{"compound": "CO on Al-terminated Ni2Al3(10-11)", "method": "rev-vdW-DF2", "ΔZPE of adsorption [eV]": 0.04, "Bader charge on the adsorbate (net) [e]": -2.94, "change in work function due to adsorption of one adsorbate per 1.21 nm² [eV]": 0.21, "wavenumber of the stiffest harmonic adsorbate mode [cm⁻¹]": 886}